According to r2SCAN+rVV10, initially bare rutile TiO2(110), after replacing 5.2 O per nm² by S (periodic surface cell, 1.15 nm² in area) (remark: sensitive to the slab's thickness) has a Q_Bader (mean, before modification) of surface Ti that ends up bonded to 1 added S of 2.33 e, a mean atoms-in-molecules (AIM) Bader charge after the modification for surface Ti having 1 added S in its coordination shell of 2.23 e, an average initial length of the Ti–O back bonds left unbroken by the modification, for surface Ti atoms that bond to 1 added S of 1.963 Å and a post-modification average Ti–O back-bond distance (unbroken bonds) at surface Ti sites with 1 added S of 1.927 Å.
At the r2SCAN+rVV10 level, hexagonal La₂O₃(0001), originally bare, with an adsorbed HCl density of 3.3 nm⁻² (periodic surface cell, 1.20 nm² in area) (remark: a rebuilt layer, which a real surface needn't reach) shows a Q_Bader (mean, before modification) of surface O that ends up bonded to 1 added H of -1.39 e, a mean atoms-in-molecules (AIM) Bader charge after the modification for surface O having 1 added H in its coordination shell of -1.33 e, an average initial length of the O–La back bonds left unbroken by the modification, for surface O atoms that bond to 1 added H of 2.481 Å and a post-modification average O–La back-bond distance (unbroken bonds) at surface O sites with 1 added H of 2.606 Å.